DFT results

At the r2SCAN level, a Zn atom (bonded to 4 O; 2.40 Å from the defect) at interstitial H (charge -1; as a hydroxyl; nearest metals Zn at 2.3 Å, Zn at 2.4 Å, Ga at 2.6 Å, Zn at 2.9 Å and Ga at 2.9 Å) in a-GaZnO (Ga:Zn = 1:1) (remark: such values missed their lab check; a learned potential made the glass; metals trap two of the electrons; includes a lasting rearrangement of the glass) shows a QCC C_Q for Zn-67 of -8.3 MHz and a η (EFG) of 0.60.